Simulation summary

With r2SCAN+rVV10, we obtain for NbBi4 [P4/mcc] a density ρ of 10.29 g/cm3, an E_compound − E_competing phases of 8 meV/atom, an E_coh per atom of 3.40 eV atom⁻¹ and an electronic density of states at the Fermi level N(E_F) of 0.44 per eV per atom. Calculations on rhombohedral AgSb5Te4 [R-3m] with r2SCAN+rVV10 yield a density ρ of 6.99 g/cm3, an E_compound − E_competing phases of 77 meV/atom, an E_coh per atom of 2.73 eV atom⁻¹ and an electronic density of states at the Fermi level N(E_F) of 0.50 per eV per atom. Calculations on trigonal WRu2B5 [P3m1] with r²SCAN yield a density ρ of 9.68 g/cm3, an E_compound − E_competing phases of 58 meV/atom, an E_coh per atom of 6.74 eV atom⁻¹ and an electronic density of states at the Fermi level N(E_F) of 0.18 per eV per atom. With r²SCAN, we obtain for cubic RuBe3 [Fm-3m] a density ρ of 5.66 g/cm3, an E_coh per atom of 4.64 eV atom⁻¹ and an electronic density of states at the Fermi level N(E_F) of 0.264 per eV per atom. Calculations on orthorhombic aluminum monosulfide (AlS) [Pnnm] with r2SCAN+rVV10 yield a density ρ of 2.16 g/cm3 and an E_coh per atom of 4.37 eV atom⁻¹. With r2SCAN+rVV10, we obtain for monoclinic LiGeSbTe3 [Cm] a density ρ of 5.81 g/cm3, an E_compound − E_competing phases of 30 meV/atom and an E_coh per atom of 3.01 eV atom⁻¹. With r2SCAN+D4, we obtain for tetragonal Li5H3(OH)2 [I4/mmm] a density ρ of 1.27 g/cm3 and an E_compound − E_competing phases of 53 meV/atom. With r²SCAN, we obtain for trigonal BaGaSn [P3m1] a density ρ of 5.64 g/cm3, an E_compound − E_competing phases of 9 meV/atom, an E_coh per atom of 3.38 eV atom⁻¹ and an electronic density of states at the Fermi level N(E_F) of 0.43 per eV per atom.